First-principles data

Crystal & Symmetry & Theory & Shortest distance between nickel and a neighbouring atom [angstrom] \\
\hline
nickel germanide & No. 12 & r²SCAN & 2.333 \\
Ni$_3$Nb & No. 11 & r²SCAN & 2.511 \\